HISS run on extra hydrogen atom in an interstitial position near the SiO2/SiC(11-20) boundary (4H polytype), 4.3 Å into the amorphous SiO2 from interface 1, bonded to 1 O at charge +1, bonded to 1 Si at charge -1, Fermi level at the VBM of 4H-SiC, against H2 molecules (remark: one site in one model; its rebonding leaves an atom further out short of a bond; the H stays a proton, with its electrons on the stack's own atoms; not checked against measurements) finished: formation energy for a defect charge of 0 = 1.73 eV
HISS run on interstitial H atom near the interface of a GeO2 layer on Ge(001), 0.1 Å into the Ge from interface 2, bonded to 1 O at charge +1, bonded to 1 O at charge -1, Fermi level at the VBM of Ge, against H2 molecules (remark: one site in one model; the H stays a proton, with its electrons on the stack's own atoms; not checked against measurements) finished: formation energy for a defect charge of 0 = 0.85 eV, formation energy for a defect charge of -1 = 1.22 eV
HSE06 (relaxed in HSE06) run on substitutional H on an O site in amorphous gallium tin oxide (Ga/Sn = 1/1), site-averaged, EF at the CBM, relative to ½O2 and ½H2 (remark: a learned potential made the glass; not checked against measurements) finished: energy of formation for charge state +1 = 3.32 eV
RPBE//rev-vdW-DF2 run on SiHOC(CH3)(CHC(CH3)(O)) adsorbed on Rh(100) (remark: the same calculation in rev-vdW-DF2 missed its lab check; some starts fell apart, so it may be short-lived) finished: formation energy relative to CH4(g), H2O(g), SiH4(g) and H2(g) = 4.62 eV
RPBE//rev-vdW-DF2 run on ScI–ScSi(010) adsorption system (scandium/silicon surface termination, Miller indices in the c < a < b setting) (remark: the same calculation in rev-vdW-DF2 missed its lab check) finished: reaction energy of formation from solid scandium, gaseous HI and gaseous H2 = -1.40 eV
optB88-vdW//rev-vdW-DF2 run on COOH adsorbed on Ru(0001) precovered with 1.3 cod per nm², 1.59 nm² cell, cod: 1,5-cyclooctadiene (remark: the same calculation in rev-vdW-DF2 missed its lab check on clean surfaces) finished: ΔE_form with H2O, CH4 and H2 gases as the energy reference = 0.81 eV
optB88-vdW//rev-vdW-DF2 run on atomic H adsorbed on Ir(211) precovered with 1.6 (EtCp) per nm², 1.82 nm² cell (remark: the same calculation in rev-vdW-DF2 missed its lab check on clean surfaces) finished: H2(g)-referenced formation energy = -0.72 eV
RPBE//rev-vdW-DF2 run on SiH2CH3 adsorbed on Si-terminated MnP-type RhSi(011) (axes b < a < c) precovered with 4.4 PF3 per nm², 1.58 nm² cell (remark: the same calculation in rev-vdW-DF2 missed its lab check on clean surfaces) finished: ΔE_form with CH4, SiH4 and H2 gases as the energy reference = 0.98 eV, shift in adsorption energy vs. the clean surface (positive if weaker) = 1.23 eV
r2SCAN+rVV10//rev-vdW-DF2 run on Al(CH3)3Cl on the (001) face of Al/Cu-terminated η2-CuAl in the b < c < a setting (remark: the same calculation in rev-vdW-DF2 missed its lab check) finished: E_form using solid Al and CH4, HCl and H2 gases as references = -0.83 eV
HISS run on interstitial H atom near the interface of HfO2 with GaN(0001), 1.1 Å into the amorphous HfO2 from interface 1, the Ga face, (0001), of GaN against HfO2, bonded to 1 O at charge +1, bonded to 1 Ga + 1 Hf at charge -1, Fermi level at the VBM of GaN, against H2 molecules (remark: one site in one model; the H stays a proton, with its electrons on the stack's own atoms; not checked against measurements) finished: formation energy for a defect charge of 0 = 2.40 eV
HSE06 run on O vacancy near the amorphous Al2O3/β-Ga2O3(-201) interface, 5.0 Å into the amorphous Al2O3 from interface 1, at a site bonded to 3 Al, Fermi level at the VBM of β-Ga2O3, against O2 molecules (remark: one site in one model; not checked against measurements) finished: formation energy for a defect charge of +1 = 2.16 eV, formation energy for a defect charge of 0 = 6.23 eV
HISS run on Ga on Al's site near the interface of amorphous Al2O3 on amorphous In3GaZn2O8, 0.6 Å into the amorphous Al2O3 from interface 2, at a site bonded to 5 O, Fermi level at the VBM of amorphous In3GaZn2O8, against α-Ga and fcc Al (remark: one site in one model; a hybrid's energy for a metal is a doubtful reference; not checked against measurements) finished: formation energy for a defect charge of 0 = 3.02 eV
HISS run on H_i near the SiO2/Si0.75Ge0.25(110) interface, Si0.75Ge0.25 strained to Si, 9.4 Å into the Si0.75Ge0.25 from interface 2, bonded to 1 Ge + 1 Si at charge +1, bonded to 1 Si at charge -1, Fermi level at the VBM of Si0.75Ge0.25, against H2 molecules (remark: one site in one model; includes a wider rearrangement of the stack; not checked against measurements) finished: formation energy for a defect charge of +1 = 0.97 eV, formation energy for a defect charge of 0 = 1.91 eV
rev-vdW-DF2 run on O adatom on Mo(321) precovered with 2.7 CH2CHCH2 per nm², surface cell area 1.11 nm² (remark: this method missed its lab check on clean surfaces) finished: formation energy referenced to gas-phase H2O and H2 = -1.77 eV, shift in adsorption energy vs. the clean surface (positive if weaker) = 0.05 eV
RPBE//rev-vdW-DF2 run on Al(Me-amd)Cl adsorbed on Al/Ru-terminated RuAl(110), Me-amd: N,N'-dimethylacetamidinate (remark: the same calculation in rev-vdW-DF2 missed its lab check) finished: formation energy (reference states: Al(s), CH4(g), NH3(g), HCl(g), H2(g)) = 2.55 eV
HSE06 run on Si vacancy near the Si2N2O/Si(001) interface, on the Si side, 5.0 Å from interface 2, site with 4 Si nearest neighbors, Fermi level at the Si valence band maximum, Si reservoir (remark: one site in one model; a nearby site is lower; a lower state of another sort isn't counted; the carrier is trapped on other atoms nearby; not checked against measurements) finished: formation energy for a defect charge of -2 = 5.56 eV